Computed values

Within LDA, Ag₄Pt₅Ti₃ (Cm, monoclinic) (remark: doubtful: it includes the strain energy of another functional's geometry) is found to have an energy relative to the composition-weighted average of Pt₂Ag and Ti₂Ag in their Cmmm forms of -415.0 meV/atom. Within LDA, Ag₄PtTi₇ (C2/m, monoclinic) (remark: doubtful: it includes the strain energy of another functional's geometry) is found to have an energy relative to the composition-weighted average of Pt₂Ag and Ti₂Ag in their Cmmm forms of -156.5 meV/atom. Within GGA-PBEsol, AgPtTi (P2/m, monoclinic) (remark: doubtful: the cell and its end members may not have kept one structure) is found to have an energy relative to the composition-weighted average of Pt₂Ag and Ti₂Ag in their Cmmm forms of -375.0 meV/atom.